a shorted capacitor of wurtzite Ga0.67Sc0.33N (0001) between Rh(111) electrodes (8 cation planes thick, ordered alloy with zigzag chains of the rarer cation, fcc Rh strained to fit the film, abrupt single-domain model, at the interface that the polarization points away from) was studied in r2SCAN+rVV10 (remark: not checked against measurements), where its area-normalised count of contacts from film nitrogen to electrode rhodium equals 14.1 per nm², its shortest distance from a film nitrogen atom to an electrode rhodium atom equals 2.05 angstrom, its average N–Rh contact length (N in the film, Rh in the electrode) equals 2.18 angstrom, its area-normalised count of contacts from film scandium to electrode rhodium equals 15.3 per nm², its shortest distance from a film scandium atom to an electrode rhodium atom equals 2.68 angstrom and its average Sc–Rh contact length (Sc in the film, Rh in the electrode) equals 3.25 angstrom.